Simulation summary

Ca3YLu2Co6 (space group Cmmm, No. 65) by PBEsol → bulk modulus 75 GPa
BaLuPd2Ga2 (space group P-3m1, No. 164) by HSE06 → bulk modulus 62 GPa
ordered SrMnSn0.5Ge0.5 (space group Imma, No. 74) by r2SCAN (remark: not the ground state; doubtful) → bulk modulus 43 GPa
Zr2PdPt3Al2 (space group P3m1, No. 156) by PBEsol → bulk modulus 185 GPa